## La2AuZnAg2 (Cm)
r²SCAN results
average distance d_avg from Ag to the 3 nearest atoms: 2.753 Å
average distance d_avg from Zn to the 3 nearest atoms: 2.652 Å

## orthorhombic La4Pt2Cu3Ag3 (Fmm2, #42)
r²SCAN results
average distance d_avg from Ag to the 3 nearest atoms: 2.654 Å

## Fr2Rb2CuAg3Te4 (Cm)
HSE06 results
average distance d_avg from Ag to the 3 nearest atoms: 2.781 Å
average distance d_avg from Cu to the 3 nearest atoms: 2.682 Å